optB88-vdW predicts that the (1 0 0) NiSi surface (Pmmn) (slab thickness = 4.4 Å) (remark: doubtful: it includes the strain energy of another functional's geometry) has a surface energy σ of 1.59 J/m2. MEAM (force field) predicts that the (100) surface of PtCu2 (I4/mmm) (4.1 Å film) has a surface energy σ of 1.68 J/m2. SevenNet-l3i5 (machine-learned potential) predicts that the (0 1 0) Ni3Te2 surface (P2_1/m) (slab thickness = 5.6 Å) has a surface energy σ of 0.52 J/m2. PBE+D3(BJ) gives the (11-20) surface of In3Al2AsSb4 (R3m) (8.9 Å film) (remark: doubtful: it includes the strain energy of another functional's geometry) a surface energy σ of 0.53 J/m2. LDA gives the (0 0 1) face of moganite (O2Si) (slab thickness = 3.4 Å) a surface energy σ of 0.98 J/m2. In the lab, O2Si (phase not stated) shows a mean surface energy of 0.307 J/m² (silica). r²SCAN gives the (100) surface of Ag3PS4 (Pmn21) (11.3 Å film) a surface energy σ of 0.32 J/m2. PET-OMAD-S (machine-learned potential) gives the (010) surface of YNbSi4 (Amm2) (7.3 Å film) a surface energy σ of 1.63 J/m2. GGA-PBEsol predicts that the (0 1 0) Mo5Nb surface (Cmmm) (slab thickness = 8.9 Å) has a surface energy σ of 3.00 J/m2. r²SCAN gives the (1 0 0) Li3O4Sb surface (I4/mmm) (slab thickness = 8.3 Å) a surface energy σ of 0.68 J/m2. GGA-PBEsol predicts that the (0 1 0) Si4TiV surface (Amm2) (slab thickness = 7.0 Å) (remark: doubtful: it includes the strain energy of another functional's geometry) has a surface energy σ of 2.01 J/m2. GGA-PBEsol predicts that the (1 0 0) IrO4W surface (Cmmm) (slab thickness = 6.5 Å) has a surface energy σ of 1.61 J/m2. PBE+D3(BJ) gives the (1 1 0) zinc-blende AsB surface (slab thickness = 6.8 Å) (remark: doubtful: it includes the strain energy of another functional's geometry) a surface energy σ of 1.88 J/m2. r²SCAN predicts that the (1 0 0) IrLaSi3 surface (I4mm) (slab thickness = 6.4 Å) (remark: doubtful: it includes the strain energy of another functional's geometry) has a surface energy σ of 1.32 J/m2. GGA-PBEsol predicts that the (11-20) AlAs2CuLi2 surface (R3m) (slab thickness = 4.1 Å) has a surface energy σ of 0.51 J/m2. vdW-DF-C09 gives the (0001) Co2Ru surface (P-3m1) (slab thickness = 12.5 Å) (remark: doubtful: it includes the strain energy of another functional's geometry) a surface energy σ of 3.01 J/m2. PET-OMat-S (machine-learned potential) predicts that the (10-10) surface of CoAl (R-3m) (4.6 Å film) has a surface energy σ of 1.58 J/m2. PET-OMat-S (machine-learned potential) predicts that the (11-20) ordered Mg0.5Cd0.5Te surface (P3m1) (slab thickness = 6.9 Å) has a surface energy σ of 0.24 J/m2. r2SCAN+rVV10 predicts that the (100) surface of B19 MoIr (Pmma) (8.9 Å film) (remark: doubtful: it includes the strain energy of another functional's geometry) has a surface energy σ of 3.01 J/m2. PET-OMAD-S (machine-learned potential) predicts that the (0001) hexagonal close-packed Pd surface (slab thickness = 9.3 Å) has a surface energy σ of 1.46 J/m2. When Pd (fcc, Fm-3m) is measured, the mean surface energy is 2.1 J/m². r2SCAN+rVV10 gives the (10-10) surface of wurtzite InN (P63mc) (6.1 Å film) (remark: doubtful: it includes the strain energy of another functional's geometry) a surface energy σ of 1.54 J/m2. SevenNet-0 (machine-learned potential) gives the (110) surface of InBi (F-43m) (7.3 Å film) a surface energy σ of 0.27 J/m2. rigid-ion Morse (force field) gives the (1 0 0) GeMgO3 surface (C2/m) (slab thickness = 11.6 Å) a surface energy σ of 1.16 J/m2. GGA-PBE gives the (0001) rhombohedral Bi surface (R-3m) (slab thickness = 7.7 Å) (remark: doubtful: it includes the strain energy of another functional's geometry) a surface energy σ of 0.14 J/m2. As measured, Bi (phase not stated) has a mean surface energy of 0.521 J/m² (512 K, in vacuum or argon). GGA-PBE gives the (0 1 0) ordered Zr0.5Ti0.5Si surface (Pmc2_1) (slab thickness = 15.5 Å) a surface energy σ of 2.27 J/m2.